Computed values

TiBr4 adsorbed on Si-terminated C54-TiSi2(111) precovered with 8.8 CH3 per nm², 1.36 nm² cell
functional: rev-vdW-DF2
remark: the surface itself rearranges; may include a further rebuilding of the surface
net Bader charge on the adsorbate: -0.28 e
work function change on adsorption: 0.90 eV
highest harmonic wavenumber of the adsorbate: 374 cm-1